Simulation summary

intermetallic LaYCo in P21/m, No. 11 by DFT (r2SCAN) => colour CIELAB (L*) 77, colour CIELAB (a*) 0.00, colour CIELAB (b*) 0.00, colour CIELAB (C*) 1
intermetallic BaSr4Zn in P4/mmm, No. 123 by DFT (r2SCAN) => colour CIELAB (L*) 83, colour CIELAB (a*) -3, colour CIELAB (b*) 17, colour CIELAB (C*) 17
intermetallic SrIr2 in P63/mmc, No. 194 by DFT (r2SCAN) => colour CIELAB (L*) 83, colour CIELAB (a*) 0.00, colour CIELAB (b*) 3, colour CIELAB (C*) 3
intermetallic TiPt9Ga2 in P4/mmm, No. 123 by DFT (r2SCAN) => colour CIELAB (L*) 83, colour CIELAB (a*) -2, colour CIELAB (b*) -1, colour CIELAB (C*) 2
intermetallic Ti2IrPdAl2 in P-6m2, No. 187 by DFT (r2SCAN) => colour CIELAB (L*) 80, colour CIELAB (a*) 0.00, colour CIELAB (b*) 3, colour CIELAB (C*) 3
Y2PO in Pmmn, No. 59 by DFT (r2SCAN) => colour CIELAB (L*) 57, colour CIELAB (a*) -6, colour CIELAB (b*) -1, colour CIELAB (C*) 7
intermetallic SrAgZnGa2 in I-4m2, No. 119 by DFT (r2SCAN) => colour CIELAB (L*) 80, colour CIELAB (a*) -1, colour CIELAB (b*) 4, colour CIELAB (C*) 4
FeB4 (iron tetraboride) in P63/mmc, No. 194 by DFT (r2SCAN) => colour CIELAB (L*) 73, colour CIELAB (a*) -2, colour CIELAB (b*) 8, colour CIELAB (C*) 8